r2SCAN ΔSCF on r2SCAN+rVV10 geometries predicts that a surface Ru atom (bonded to 9 Ru, and to O and C of the adsorbate; 1.2 Å below the adsorbate-free surface's top heavy atom) beside intact adsorbed COS on Ru(0001), with a quarter layer of O in hcp hollows (2×2) (coverage 0.99 per nm²) (remark: its lab check passed, but had no case like this; partly dissociated, with a bond stretched by over 18%; at best metastable, as a reacted form is lower) has a Ru 3d5/2 BE (vs. EF, one-point calibration to experiment) of 279.64 eV, a Ru 3d5/2 relative binding energy (substrate line set to zero) of -0.36 eV, a Ru 3d5/2 BE shift from the substrate line (initial-state part only) of -0.28 eV and a Ru 3d5/2 final-state shift vs. the substrate line of -0.08 eV.